Simulation summary

We ran RPBE//rev-vdW-DF2 on the reaction HfCp(NH)Cl3* + H* → HfCp(NH)Cl2* + HCl* on Hf/N-terminated HfN(100) (remark: only an estimate, as no saddle converged; a reactant or product has no intact minimum) and found that its activation barrier from reactants adsorbed at infinite separation is 3.47 eV.
When the surface step CH2CH* + O* → C2H2* + OH* on the (100) face of rhodium is calculated with RPBE//rev-vdW-DF2 (remark: a lower path, on which other bonds change too, may exist), the activation barrier from reactants adsorbed at infinite separation is 1.17 eV.
When the surface step Ir(CH2CHCH2)* + O* → Ir* + CH2CH(CH2)O* on the Ir(100) surface is calculated with RPBE//rev-vdW-DF2 (remark: the saddle is only one stage's, and another may be higher; DFT didn't follow the whole path; an earlier saddle may be higher), the activation barrier from reactants adsorbed at infinite separation is 1.47 eV.